{"formula": "B2 CoGa", "xc": "HISS", "density of states within about 0.4 eV of the Fermi energy [states/eV per atom]": 0.289}
{"formula": "La1 Li1 Sn2", "sg": "Cmcm", "xc": "HSE06", "density of states within about 0.4 eV of the Fermi energy [states/eV per atom]": 0.232}
{"formula": "S2 Se2 Sn1 V1", "sg": "P-3m1", "case": "Bi_Sn, 1-in-4 replacement", "xc": "r2SCAN+D3(BJ)", "density of states within about 0.4 eV of the Fermi energy [states/eV per atom]": 0.415, "spin polarisation near the Fermi level [%]": 62.63, "net μ_spin per cell [Bohr magnetons]": 4.028, "maximum local spin moment [Bohr magnetons]": 1.366}
{"formula": "Cu3AsSe4", "sg": "I-42m", "case": "Ru substituting for Cu (site 2 of 2), 1 in 12", "xc": "r2SCAN+SOC", "density of states within about 0.4 eV of the Fermi energy [states/eV per atom]": 0.384}
{"formula": "Al1 Mg3 Pd12", "sg": "P4/mmm", "case": "neutral Mg_Pd (site 5 of 5), 32-atom host supercell", "xc": "r2SCAN+rVV10", "density of states within about 0.4 eV of the Fermi energy [states/eV per atom]": 0.670}
{"formula": "rock-salt InAs", "case": "Mn_In, 1-in-16 replacement", "xc": "rMS-RPBEl", "density of states within about 0.4 eV of the Fermi energy [states/eV per atom]": 0.506, "spin polarisation near the Fermi level [%]": 4.23, "maximum local spin moment [Bohr magnetons]": 3.616}
{"formula": "Ba2 In1 O6 W1", "sg": "Fm-3m", "case": "Cs_Ba, 1-in-8 replacement", "xc": "BLYP", "density of states within about 0.4 eV of the Fermi energy [states/eV per atom]": 0.548}
{"formula": "Ca3 N3 Ni4 Si4", "sg": "I4/mmm", "xc": "LDA", "density of states within about 0.4 eV of the Fermi energy [states/eV per atom]": 0.276}
{"formula": "Heusler Co2MnGa", "case": "Cu_Mn, 1-in-8 replacement", "xc": "r²SCAN", "density of states within about 0.4 eV of the Fermi energy [states/eV per atom]": 0.687, "spin polarisation near the Fermi level [%]": 2.91, "net μ_spin per cell [Bohr magnetons]": 34.31, "maximum local spin moment [Bohr magnetons]": 2.923}
{"formula": "TaIrCu4", "sg": "F-43m", "case": "neutral Ta-on-Ir antisite, 24-atom cell", "xc": "mBEEF", "density of states within about 0.4 eV of the Fermi energy [states/eV per atom]": 0.617}
{"formula": "wakefieldite-(Nd) (NdVO4)", "case": "P_V, 1-in-6 replacement", "xc": "PBEsol", "remark": "doubtful", "density of states within about 0.4 eV of the Fermi energy [states/eV per atom]": 0.883}
{"formula": "Al1 C3 Ti4", "sg": "P63/mmc", "xc": "LDA", "density of states within about 0.4 eV of the Fermi energy [states/eV per atom]": 0.297}